First-principles data

Task: estimate the r2SCAN on r2SCAN+rVV10 geometries result for one triplet O2 molecule in amorphous SiO2 of ordinary density, built by bond switching (at one cell's bottleneck, in a ring of 9 Si and 9 O atoms, centred 1.98 Å from the nearest atom of the undisturbed glass, closest contact O to O 2.49 Å) (remark: the same calculation in r2SCAN+rVV10 missed its lab check on average over such films; the glass is a bond-switching model; the search can miss sites where the gas takes an electron or reacts).
Answer: barrier to permeation (highest point of the easiest path through the glass, relative to the free gas) 0.94 eV and barrier to diffusion (highest point of the easiest path through the glass, relative to the lowest site) 1.03 eV